Simulation summary

compound, symmetry, functional, remark, mean electron mass [m_e]
trigonal SnPb2S2Te, "P-3m1, no. 164", SCAN, doubtful, 0.13
monoclinic Ga2Al2SiO8, "C2/m, no. 12", r2SCAN+D3(BJ)-ATM, -, 0.40
BaSr2O3, Cmcm, DFT-LDA, -, 0.68
tetragonal AgMgRbTe2, "I-4m2, no. 119", DFT (PBEsol), -, 0.15